La6NiAu2N (P21/c) by r2SCAN meta-GGA -> electric field gradient V$_{zz}$ at Ni -4.92 ×10²¹ V/m², EFG asymmetry parameter η at the Ni site 0.16, magnitude of C$_{Q}$(Ni) 19.3 MHz, frequency of the uppermost Ni NQR line 9.68 MHz, electric field gradient V$_{zz}$ at N 0.44 ×10²¹ V/m², EFG asymmetry parameter η at the N site 0.68
MgMnF$_{4}$ (P2$_{1}$/c, monoclinic) by r2SCAN+U -> elastic stiffness constant C$_{44}$ 53.6 GPa, elastic stiffness constant C$_{55}$ 41.0 GPa, elastic stiffness constant C$_{66}$ 71.8 GPa, elastic stiffness constant C$_{15}$ 17.4 GPa, elastic stiffness constant C$_{25}$ -6.5 GPa, elastic stiffness constant C$_{35}$ 18.2 GPa
Ca4AuBiO (I4mm) by r2SCAN+rVV10 -> N_3d(E$_{F}$) of Ca in states/(eV·Ca atom) 0.22, N_5d(E$_{F}$) of Au in states/(eV·Au atom) 0.010, N_6s(E$_{F}$) of Bi in states/(eV·Bi atom) 0.014, N_6p(E$_{F}$) of Bi in states/(eV·Bi atom) 0.066, N_2p(E$_{F}$) of O in states/(eV·O atom) 0.015
K$_{2}$Ga$_{2}$As$_{2}$O$_{7}$ (Imm2, orthorhombic) by r2SCAN meta-GGA -> average partial charge on potassium by Bader partitioning 0.89 e, average partial charge on gallium by Bader partitioning 1.94 e, average partial charge on arsenic by Bader partitioning 1.73 e, average partial charge on oxygen by Bader partitioning -1.30 e
Ca$_{2}$AlF$_{8}$ (C2/m, monoclinic) by r2SCAN meta-GGA -> elastic stiffness constant C$_{44}$ 30.8 GPa, elastic stiffness constant C$_{55}$ 58.3 GPa, elastic stiffness constant C$_{66}$ 12.9 GPa, elastic stiffness constant C$_{15}$ 2.0 GPa, elastic stiffness constant C$_{25}$ 11.4 GPa, elastic stiffness constant C$_{35}$ 10.2 GPa
Pd$_{4}$Cu$_{3}$Ga (I4/mmm, tetragonal) by r2SCAN meta-GGA -> real part ε$_{1}$ of the complex permittivity for 633 nm light -9.3, optical dielectric constant (imaginary part, 633 nm) 18
BaIn$_{2}$Se$_{4}$ (Cccm, orthorhombic) by r2SCAN+rVV10 -> number of electrons in occupied 5p states per Ba atom 6.0, occupied Ba 5p band center relative to the valence band maximum -12.09 eV, number of electrons in occupied 5s states per In atom 1.0, occupied In 5s band center relative to the valence band maximum -5.37 eV, number of electrons in occupied 5p states per In atom 1.6, number of electrons in occupied 4p states per Se atom 4.8
MnCoSi2 (P4/mmm) by r2SCAN meta-GGA -> bare intraband plasma frequency ħω_p 4.14 eV, smallest principal Drude plasma energy ħω_p 3.96 eV, lowest bulk plasmon energy 23.94 eV, percentage of solar radiation absorbed by an opaque slab 51 %, visible light transmittance of a 10 nm film 30 %, width of the hyperbolic frequency range 0.00 eV